r²SCAN+rVV10 gives the neutral potassium vacancy in monoclinic K₂Ta₃Cl₉ (space group #12) (K-rich) a unrelaxed formation energy of 3.48 eV and a change of net moment of 0.9 μB.
r2SCAN predicts that the (001) surface of CuAs2 (space group P21/c) (ending in CuAs over As, from the bulk band edges) has an electron affinity of 4.28 eV.